formula & space group & method & magnetic moment [μB per atom] \\
\hline
MnNi9Sb2 & P4/mmm & DFT (r2SCAN) & 0.51 \\
KMnPSe5 & C2/m & r²SCAN+rVV10 & 0.00 \\
BaCoRhO6 & P1 & r²SCAN+U & 0.00 \\
TiV6Fe2 & C2/m & DFT (r2SCAN) & 0.00 \\
K4ZnPu3O12 & Im-3m & DFT (r2SCAN) & 0.30 \\
Co2TiTe3 & P21/m & r²SCAN+rVV10 & 0.00 \\
silver(II) sulphate & P-1 & DFT (r2SCAN) & 0.00 \\
CrPd4 & I4/m & DFT (r2SCAN) & 0.00 \\
Y8Ag2Ga & C2/m & DFT (r2SCAN) & 0.08 \\
Ba5MgIn2 & I4/mcm & DFT (r2SCAN) & 0.00 \\
Co3Ni12Ir & P4/mmm & DFT (r2SCAN) & 0.97 \\
NiGaO3 & P-1 & r²SCAN+U & 0.00 \\
LaNpO5 & C2/c & DFT (r2SCAN) & 0.00 \\
BiCrAsO6 & C2 & r²SCAN+U & 0.00 \\
Ni2(SeO3)F2 & Pnma & r²SCAN+U & 0.00 \\
CsHgAmSe3 & Cmcm & r²SCAN+rVV10 & 1.00 \\